DFT results

Ru(CH3)Cp adsorbed on Ru(0001) by rev-vdW-DF2 → shortest ruthenium-ruthenium bond from adsorbate to surface 2.35 Å, shortest C-Ru distance (adsorbate C, surface Ru) 2.14 Å, longest Ru-C bond length in the adsorbate 2.14 Å, maximum C-C bond length within the adsorbate 1.50 Å, Ru–H bond distance in the adsorbate 2.00 Å, C–H bond distance in the adsorbate 1.15 Å